{"compound": "SrZnGa2O5", "space_group": "C2", "method": "DFT (LDA)", "computed smallest direct gap [eV]": 1.796}
{"compound": "scandium hafnium niobium germanide Sc2HfNbGe2", "space_group": "P-4m2, #115", "method": "MACE-MPA-0 (machine-learned potential)", "shear modulus (Hill average) [GPa]": 43.69, "Young's modulus (Hill average) [GPa]": 114.3, "elastic constant C11 [GPa]": 144.5, "elastic constant C12 [GPa]": 120.6, "elastic constant C13 [GPa]": 53.71, "elastic constant C33 [GPa]": 156.6}